First-principles data

At the r2SCAN+rVV10 level, orthorhombic Ba$_{3}$O$_{7}$Sn$_{2}$ (Cmmm, no. 65) shows a mean atomic volume of 15.4 Å³/atom.
According to r²SCAN, Ta5NbSn2 (P-4m2) has an orbital-resolved DOS at E$_{F}$ for Ta 5d (eV⁻¹ per Ta atom) of 1.33, an orbital-resolved DOS at E$_{F}$ for Nb 4d (eV⁻¹ per Nb atom) of 1.34, an orbital-resolved DOS at E$_{F}$ for Sn 5s (eV⁻¹ per Sn atom) of 0.024 and an orbital-resolved DOS at E$_{F}$ for Sn 5p (eV⁻¹ per Sn atom) of 0.22.
According to r²SCAN, rhombohedral Cr$_{3}$V$_{4}$ (R-3m, no. 166) has a ΔH$_{f}$ of 0.06 eV per atom.
According to r²SCAN, CaMoN2 (P63/mmc) has an electron effective mass in the ab plane of 0.36 m_0.
At the r²SCAN level, ZrPtAu (Cmcm) shows a density of electronic states at ε$_{F}$ of 0.33 per eV per atom.
At the r2SCAN+rVV10 level, triclinic C$_{10}$H$_{15}$N$_{3}$O$_{8}$ (P1, no. 1) shows an average net Bader charge per C atom of 0.86 e, an average net Bader charge per H atom of 0.35 e, an average net Bader charge per O atom of -1.25 e and an average net Bader charge per N atom of -1.30 e.
According to r2SCAN+SOC, cubic CoGaMnPt (F-43m, no. 216) has an orbital contribution to the Mn magnetic moment with spins oriented along the a axis of 0.024 μ_B, an orbital contribution to the Co magnetic moment with spins oriented along the a axis of 0.023 μ_B and an orbital contribution to the Pt magnetic moment with spins oriented along the a axis of 0.028 μ_B.
At the r²SCAN level, trigonal S$_{3}$SrY$_{2}$ (P-3m1, no. 164) shows a modulus of elasticity in shear of 45.5 GPa, a Young modulus of 115 GPa, a Poisson ratio of 0.26, a D$_{calc}$ of 4.37 g/cm^3, a hydrostatic bulk modulus of 79.9 GPa and a universal anisotropy of 1.5.
According to r2SCAN+SOC, monoclinic HI (C2/c, no. 15) has a r²SCAN bandgap including SOC of 3.34 eV.
According to r²SCAN, Mg5RhAu6 (Immm) has a mean atomic volume of 17.0 Å³/atom.
According to r²SCAN, TbWC2 (Pnma) has a tungsten electric field gradient (V$_{zz}$) of 18.9 ×10²¹ V/m² and a η of the EFG at W of 0.58.
At the r2SCAN+rVV10 level, tetragonal CaK$_{2}$Se$_{4}$Sn (I-42m, no. 121) shows a mean atoms-in-molecules (AIM) basin volume for K of 20.6 Å^3, a mean atoms-in-molecules (AIM) basin volume for Ca of 15.5 Å^3, a mean atoms-in-molecules (AIM) basin volume for Sn of 20.2 Å^3 and a mean atoms-in-molecules (AIM) basin volume for Se of 38.2 Å^3.